Simulation summary

Crystal; Symmetry; System; Theory; Remark; Surface energy σ [J m-2]
Ag3In8Ga; C2; (13-1) surface; r2SCAN; -; 0.58
Cu2HgTiTe4(100) slab; P-42m; -; r2SCAN; -; 0.35
W5B4C3(10-10) slab; P-6m2; -; r2SCAN; -; 3.68
Re2B3(10-17) slab; R-3m; -; r2SCAN+rVV10; -; 3.69
TiSe5(041) slab; Cmcm; -; r2SCAN+D4; -; 0.22
W3Mo(210) slab; Pm-3n; -; r2SCAN; -; 3.54
Ca3Mg6SnGeSi3(20-23) slab; P6_3; -; r2SCAN; may be polar; 0.95
orthorhombic platinum monogermanide(101) slab; -; -; r2SCAN; -; 1.16
Mg2Cd8Sb3As17(115) slab; C2; -; r2SCAN+rVV10; may be polar; 0.66
AgHgCdInS4; Pc; (230) surface; r2SCAN+rVV10; -; 0.50
WRu3(10-10) slab; P-6m2; -; r2SCAN; -; 2.87
PtV2Se6(40-3) slab; C2/m; -; r2SCAN+rVV10; -; 0.28
VFe2Al3(11-22) slab; P-3m1; -; r2SCAN; -; 2.08
ZnAs; Pbca; (101) surface; r2SCAN+rVV10; -; 0.76
TlGa5Te8; I-4m2; (310) surface; r2SCAN+rVV10; -; 0.51
tungstic oxide(01-15) slab; R3c; -; r2SCAN; perhaps lowered by a distortion; 0.69
Ba2Sc2SnS6(1-10) slab; P-1; -; r2SCAN; -; 0.48
ScMnCo2Si2(201) slab; P2_1/m; -; r2SCAN; -; 1.94
CsSc2SbO6(0001) slab; R-3; -; r2SCAN; may be polar; 0.80
Cs2PbGe(3-2-12) slab; R3; -; r2SCAN; may be polar; 0.23
Ir3Bi2S2; R-3m; (0001) surface; r2SCAN; -; 0.36
Li7MgCu4Ge4(111) slab; P-43m; -; PBEsol; -; 0.89
Sc4Ti3O12(010) slab; P-1; -; r2SCAN; -; 1.09
Li2Al4NbVN8; P21; (10-2) surface; r2SCAN; may be polar; 1.90
ScMg3Al4B16(10-11) slab; P6/mmm; -; r2SCAN; -; 2.20
Pb4Bi3(3-1-21) slab; R-3; -; r2SCAN+rVV10; -; 0.46
Pb4Sn2Ta2O13(100) slab; C222_1; -; r2SCAN; -; 0.87
Fe3Cu3Zn2(103) slab; P4/mmm; -; r2SCAN; -; 1.77
Os2TiAl(100) slab; Fm-3m; -; PBEsol; -; 3.14
AlV2O6(100) slab; P4_2/mnm; -; r2SCAN; -; 0.59
La4Ti3O12(0001) slab; R32; -; r2SCAN; may be polar; 1.28
Ti3Se4; P63/m; (10-10) surface; r2SCAN; -; 0.62